DFT results

According to r²SCAN, Sc(Hf) in HfTaAl₄ [No. 216] (1-in-4 replacement) has an electronic DOS in a window of about ±0.4 eV centered on the Fermi energy of 0.391 states/eV per atom.
At the HSE06 level, GeSi₄C₂ [No. 8] shows an electronic DOS in a window of about ±0.4 eV centered on the Fermi energy of 0.134 states/eV per atom.
According to HSE06, a neutral Co-on-Zn antisite in ScCoZn [P31m] (27-atom cell) has an electronic DOS in a window of about ±0.4 eV centered on the Fermi energy of 0.441 states/eV per atom, a DOS spin polarization near EF of 2.32 %, a total spin moment per cell of 10.29 μ_B and a largest local spin magnetic moment μ_spin of 1.879 μ_B.
According to PBEsol, MnSbO4 [P2/c] has an electronic DOS in a window of about ±0.4 eV centered on the Fermi energy of 0.293 states/eV per atom, a DOS spin polarization near EF of 55.26 %, an arithmetic mean of the Voigt and Reuss shear moduli of 57.58 GPa, a Young's modulus (Voigt–Reuss–Hill average) of 155.8 GPa, a highest phonon frequency at q = 0 for the cell used in the calculation of 625.1 cm^-1 and a largest local spin magnetic moment μ_spin of 3.329 μ_B.
According to r²SCAN, Ti₄Mo₅ [No. 69] has an electronic DOS in a window of about ±0.4 eV centered on the Fermi energy of 1.160 states/eV per atom.
At the PBEsol level, C substituting for B in RuB2 [Pmmn] (1 in 16) shows an electronic DOS in a window of about ±0.4 eV centered on the Fermi energy of 0.288 states/eV per atom.
According to PBEsol, Cu₃SbTe₄ [No. 31] has an electronic DOS in a window of about ±0.4 eV centered on the Fermi energy of 0.423 states/eV per atom, an arithmetic mean of the Voigt and Reuss shear moduli of 18.04 GPa, a Young's modulus (Voigt–Reuss–Hill average) of 48.98 GPa, an isotropic Poisson ratio (VRH) of 0.358, an isotropic aggregate VP of 3.592 km/s and an isotropic aggregate VS of 1.691 km/s.
At the HSE06 level, NbW2SnS8 [P3m1] shows an electronic DOS in a window of about ±0.4 eV centered on the Fermi energy of 0.195 states/eV per atom.
According to r2SCAN+SOC, Zn(Al) (next to 6 Al, 2 Mo, 2 Rh and 2 W) in WMoRhAl₅ [No. 123] (1-in-20 replacement) has an electronic DOS in a window of about ±0.4 eV centered on the Fermi energy of 0.604 states/eV per atom.
According to PBEsol, neutral V(Pd) (site 1 of 4) in Fe₂RhPd₉ [No. 123] (48-atom supercell) has an electronic DOS in a window of about ±0.4 eV centered on the Fermi energy of 1.223 states/eV per atom, a DOS spin polarization near EF of -20.09 %, a total spin moment per cell of 34.4 μ_B and a largest local spin magnetic moment μ_spin of 3.333 μ_B.
At the r2SCAN+SOC level, Ga(Au) (12-fold site) in Au₅SiSb [No. 123] (1-in-20 replacement) shows an electronic DOS in a window of about ±0.4 eV centered on the Fermi energy of 0.303 states/eV per atom.
At the HSEsol level, neutral V(In) (site 5 of 5) in Ca₃MgIn₁₂ [No. 123] (32-atom supercell) shows an electronic DOS in a window of about ±0.4 eV centered on the Fermi energy of 0.451 states/eV per atom.
At the HSE06 level, Fe(W) in VWGeSi₃ [No. 38] (1-in-6 replacement) shows an electronic DOS in a window of about ±0.4 eV centered on the Fermi energy of 0.245 states/eV per atom.
According to LDA, In₂AlTe₄ [No. 121] has an electronic DOS in a window of about ±0.4 eV centered on the Fermi energy of 0.287 states/eV per atom.
At the PBEsol level, neutral Pᵢ in Y₂ZrP₃ [No. 139] (30-atom supercell) shows an electronic DOS in a window of about ±0.4 eV centered on the Fermi energy of 0.264 states/eV per atom.
At the AM05 level, Ca2RuNiGe2 [P-4m2] shows an electronic DOS in a window of about ±0.4 eV centered on the Fermi energy of 0.647 states/eV per atom.